NbW3 in P42/mmc, neutral W-on-Nb antisite, 32-atom cell | r2SCAN+D3(BJ) | N(E) within ~0.4 eV of EF 0.584 states/eV per atom
As2S2Se, P on the As site (P(As)) (site 2 of 2) in a sheet, 1 in 8 | HSE06 (remark: doubtful) | ionization potential 6.19 eV
chalcopyrite AgAlS2, Ru on the Al site (Ru(Al)), 1 in 10 | r2SCAN+D3(BJ)-ATM | net μ_spin per cell 1 Bohr magnetons | largest on-site spin moment 0.620 Bohr magnetons
Mg2HfGa5 in No. 12 | HSE06 (remark: doubtful) | N(E) within ~0.4 eV of EF 0.308 states/eV per atom
AgSO4 in No. 2, neutral missing O atom (V(O)) (site 4 of 4), 36-atom cell | r2SCAN+D3(BJ) | N(E) within ~0.4 eV of EF 0.280 states/eV per atom
ordered Cd0.6Zn0.4Se0.2Te0.8 in No. 119 | Stillinger-Weber (force field) (remark: without LO-TO splitting) | ω_max(Γ) 294 cm⁻¹
Y2NBi in P4/nmm | r²SCAN | N(E) within ~0.2 eV of EF 0.070 states/eV per atom
MgNiN in P4/mmm, (110) surface, 11.0 Å film | LDA | N(E) within ~0.2 eV of EF 0.602 states/eV per atom | spin polarization ratio near the Fermi energy -2.47 %
Sc8C3N in No. 166, neutral missing C atom (V(C)), 24-atom cell | PBEsol | N(E) within ~0.4 eV of EF 0.854 states/eV per atom
2H-GaS, Cd on the Ga site (Cd(Ga)), 1 in 16 | rVV10 (remark: doubtful: the moment doesn't fit the electron count, so bands are partly filled on this k-mesh) | calculated widest gap in the density of states around EF 0.706 eV | calculated HOMO-LUMO gap 0.000 eV; vs measured: undoped GaS (P63/mmc): band gap 2.4 eV (approximate)
ordered Sr0.5Ca0.5HfO3 in No. 44, In on the Hf site (In(Hf)), 1 in 6 | CAM-B3LYP (remark: doubtful: the run may have ended in a false, metastable or unconverged electronic or spin state) | calculated widest gap in the density of states around EF 6.004 eV | calculated HOMO-LUMO gap 0.000 eV | largest on-site spin moment 0.283 Bohr magnetons
(100)-oriented MgZn2Se3 surface in No. 119, 6.1 Å film | HSE03 | calculated band-gap energy 2.85 eV
Al4Hf2NbC6 in No. 166, Zr on the Hf site (Zr(Hf)), 1 in 8 | r²SCAN | unit-cell edge length a 3.291 Å | lattice constant c 48.61 Å | average nearest-neighbor distance at the 6-coordinate dopant site 2.348 Å | per-atom volume change ΔV/V0 0.191 %
MgCd2SeTe2 in No. 8, neutral Mg on the Cd site (Mg(Cd)) (site 3 of 4), 36-atom cell, from the pure elements | r²SCAN | formation energy E_f -1.17 eV
(010)-oriented BaAg5Zn2 surface in No. 71, 3.8 Å film | r²SCAN | workfunction 3.88 eV
(10-10)-oriented Ir2Rh surface in No. 164, 9.3 Å film | HISS | workfunction 5.16 eV
Y2Pt5Cu5 in No. 47, neutral H interstitial defect (H(i)), 24-atom cell | r²SCAN | N(E) within ~0.4 eV of EF 0.342 states/eV per atom
ordered Na0.75Li0.25HSe in No. 3 | r²SCAN | direction-averaged optical dielectric constant 2.847 | polarization-averaged long-wavelength refractive index 1.687
Ba3Ti2PbO9 in No. 164, neutral Ba self-interstitial (Ba(i)), 30-atom cell, from the pure elements | SevenNet-0+D3(BJ) (machine-learned potential) | formation energy E_f 3.76 eV
(001)-oriented Ni8InSn2 surface in No. 71, 16.4 Å film | OFR2 | N(E) within ~0.2 eV of EF 0.945 states/eV per atom
Ga7AlN5P3 in No. 6, neutral N self-interstitial (N(i)), 32-atom cell, from the pure elements | PET-OMat-S (machine-learned potential) (remark: doubtful) | formation energy E_f 2.21 eV
(100)-oriented ordered Cd0.4Zn0.6S0.8Se0.2 surface in No. 119, 7.9 Å film | PBEsol | nearest-neighbor distance averaged over all atoms 2.340 Å | vertical distance between the film's topmost and bottommost nuclei 6.393 Å | smallest interatomic separation 2.268 Å
(110)-oriented MgHf2S4 surface in No. 12, 10.2 Å film | r²SCAN | N(E) within ~0.2 eV of EF 0.326 states/eV per atom
Ti2Nb2CN3 in No. 99, neutral C on the N site (C(N)) (site 3 of 3), 32-atom cell | SCAN+rVV10 | N(E) within ~0.4 eV of EF 0.404 states/eV per atom